Computed values

Within r2SCAN+rVV10, amorphous As23Ge14S40Te23 (remark: a learned potential made the glass) is found to have a mass density ρm of 3.928 g cm⁻³, a modulus of elasticity of 18.6 GPa, a mean coordination of 2.53, an average bond length d_avg of 2.398 angstrom and an E_form of -0.0913 eV atom⁻¹. Within r2SCAN+rVV10, amorphous 54.3ZrO2–30.9HfO2–6.4Lu2O3–8.5TiO2 (mol%) (remark: a learned potential made the glass) is found to have a mass density ρm of 6.981 g cm⁻³, a modulus of elasticity of 144 GPa, an average cation CN of 6.43, an average bond length d_avg of 2.128 angstrom and an E_form of -3.67 eV atom⁻¹. Within r2SCAN+rVV10, amorphous Al0.8B0.2O0.846N0.436 (remark: a learned potential made the glass) is found to have a mass density ρm of 2.994 g cm⁻³, a modulus of elasticity of 162 GPa, an average cation CN of 4.11, an average bond length d_avg of 1.778 angstrom and an E_form of -2.41 eV atom⁻¹. Within r2SCAN+rVV10, amorphous In44Hf30Zn26 oxide (remark: a learned potential made the glass) is found to have a mass density ρm of 7.545 g cm⁻³, a modulus of elasticity of 114 GPa, an average cation CN of 5.48, an average bond length d_avg of 2.109 angstrom and an E_form of -2.40 eV atom⁻¹. Within r2SCAN+rVV10, amorphous 54SiO2–25CaO–14GeO2–7ZnO (mol%) (remark: a learned potential made the glass) is found to have a mass density ρm of 3.007 g cm⁻³, a modulus of elasticity of 64.6 GPa, an average cation CN of 4.58, an average bond length d_avg of 1.928 angstrom and an E_form of -2.81 eV atom⁻¹. Within r2SCAN+rVV10, amorphous As23Ge22Te42Se13 (remark: a learned potential made the glass) is found to have a mass density ρm of 5.096 g cm⁻³, a modulus of elasticity of 20.7 GPa, a mean coordination of 2.69, an average bond length d_avg of 2.576 angstrom and an E_form of 0.0284 eV atom⁻¹. Within r2SCAN+rVV10, amorphous 60In2O3–30.5Al2O3–9.5WO3 (mol%) (remark: a learned potential made the glass) is found to have a mass density ρm of 5.944 g cm⁻³, a modulus of elasticity of 114 GPa, an average cation CN of 5.29, an average bond length d_avg of 2.047 angstrom and an E_form of -2.26 eV atom⁻¹. amorphous Ge31Si20Se32.8Te16.2 was studied in a learned potential, where its ρ_mass equals 4.201 g cm⁻³, its total atomic number density equals 33.88 atoms/nm³ and its mean coordination number ⟨r⟩ equals 3.03. Within r2SCAN+rVV10, amorphous Si68Ca32 oxynitride with 54% N (remark: a learned potential made the glass) is found to have a mass density ρm of 2.900 g cm⁻³, a modulus of elasticity of 127 GPa, an average cation CN of 4.73, an average bond length d_avg of 2.040 angstrom and an E_form of -2.08 eV atom⁻¹. amorphous Zr33Si31La25Ti11 oxide was studied in r2SCAN+rVV10 (remark: a learned potential made the glass), where its mass density ρm equals 4.623 g cm⁻³, its modulus of elasticity equals 88.3 GPa, its average cation CN equals 5.69, its average bond length d_avg equals 2.120 angstrom and its E_form equals -3.44 eV atom⁻¹. Within r2SCAN+rVV10, amorphous Si23Se77 (remark: a learned potential made the glass) is found to have a mass density ρm of 3.573 g cm⁻³, a modulus of elasticity of 11.1 GPa, a mean coordination of 2.46, an average bond length d_avg of 2.306 angstrom and an E_form of -0.253 eV atom⁻¹. amorphous Si0.78Al0.22O0.515N0.916 was studied in r2SCAN+rVV10 (remark: a learned potential made the glass), where its mass density ρm equals 2.891 g cm⁻³, its modulus of elasticity equals 189 GPa, its average cation CN equals 4.06, its average bond length d_avg equals 1.744 angstrom and its E_form equals -1.72 eV atom⁻¹. amorphous 33.3In2O3–38.7SnO2–28MgO (mol%) was studied in r2SCAN+rVV10 (remark: a learned potential made the glass), where its mass density ρm equals 6.224 g cm⁻³, its modulus of elasticity equals 114 GPa, its average cation CN equals 5.52, its average bond length d_avg equals 2.108 angstrom and its E_form equals -1.96 eV atom⁻¹. Within r²SCAN, amorphous Fe57Ta19P16W8 (remark: a learned potential made the glass) is found to have a mass density ρm of 10.79 g cm⁻³, a mean coordination of 12.2, an average bond length d_avg of 2.664 angstrom and an E_form of -0.0599 eV atom⁻¹. amorphous 57.5In2O3–18.9SiO2–15.7GeO2–7.9HfO2 (mol%) was studied in r2SCAN+rVV10 (remark: a learned potential made the glass), where its mass density ρm equals 6.249 g cm⁻³, its modulus of elasticity equals 100 GPa, its average cation CN equals 5.34, its average bond length d_avg equals 2.080 angstrom and its E_form equals -2.05 eV atom⁻¹. amorphous 92SiO2–8ZrO2 (mol%) was studied in r2SCAN+rVV10 (remark: a learned potential made the glass), where its mass density ρm equals 2.435 g cm⁻³, its modulus of elasticity equals 65.6 GPa, its average cation CN equals 4.07, its average bond length d_avg equals 1.655 angstrom and its E_form equals -3.01 eV atom⁻¹.